Simulation summary

Cs<sub>2</sub>AgVSe<sub>2</sub>S<sub>2</sub> (space group Fdd2)
functional: r²SCAN
volume per atom: 33.1 Å3/atom

Mg<sub>2</sub>VB<sub>5</sub> (space group Cmcm), (110) surface plane
functional: r²SCAN
surface energy σ: 2.22 J m⁻²

Rh<sub>3</sub>Pb<sub>3</sub>Bi<sub>4</sub> (space group I4/mcm)
functional: r2SCAN+rVV10
net magnetic moment μ: 0.00 μB/atom

Cu3Be5Fe2O5 (space group P3m1), (01-13) surface
functional: r²SCAN
surface energy σ: 1.49 J m⁻²

B3 ZnO
functional: HSE
calculated direct gap E<sub>g</sub>^dir: 2.40 eV
measured: band gap = 3.27 eV (zinc blende)

Hg8VMo7O32 (space group P2)
functional: r²SCAN
remark: the magnetic order is undecided
largest site-resolved magnetic moment: 0.41 μB
μ<sub>0M</sub>: 0.02 T
min(E<sub>non</sub>-FM) − E<sub>FM</sub>: 0.0 meV per magnetic atom

GaAsO<sub>4</sub> (space group C222<sub>1</sub>), helium at an interstitial site
functional: r²SCAN
binding energy of a single interstitial He atom: -0.30 eV
change in cell volume induced by one extra helium atom: 14.3 Å^3

TlCuF<sub>3</sub> (space group I4/mcm)
functional: a learned potential, on slabs that it relaxed and DFT didn't
area-weighted surface energy of the Wulff shape (MLIP-relaxed slabs, no DFT relaxation): 0.46 J m⁻²
relative area of the predominant {hkl} family on the equilibrium crystal shape (ECS), from MLIP-optimized slabs without DFT reoptimization: 38 %
flatness of the Wulff construction from slabs optimized with a machine-learned interatomic potential and not with DFT: 1
equilibrium morphology elongation (slabs optimised with an ML potential, not with DFT): 1.17
Wulff shape sphericity (MLIP-relaxed slabs, no DFT relaxation): 0.94